Calculations on KRbIn2As2O in Cm with DFT (LDA) (remark: doubtful: it includes the strain energy of another functional's geometry) yield a mixing energy relative to Rb2In2As2O and K2In2As2O in the C2/m structure of 1.716 meV per atom.